Calculated properties

Crystal, Case, Theory, Remark, net areal density of Ru atoms added per cycle at 100 °C [atoms/nm²], net areal density of Ru atoms added per cycle at 200 °C [atoms/nm²], net areal density of Ru atoms added per cycle at 300 °C [atoms/nm²], net areal density of Ru atoms added per cycle at 400 °C [atoms/nm²]
Ru(DMPD)(EtCp)/N2O thermal ALD process for Ru on Ru(0001), "doses: 10 Pa for 2 s then 100 Pa for 10 s, with 5 s purges, dmpd: 2,4-dimethylpentadienyl", a mean-field microkinetic model on RPBE//rev-vdW-DF2 (worse than guessing on published processes), "this model missed its lab check; the model has no sink for the precursor's carbon, so any that stays limits growth; no growth of Ru; that may be false, as this functional puts deposition too far uphill", 0.00, 0.00, 0.00, -0.013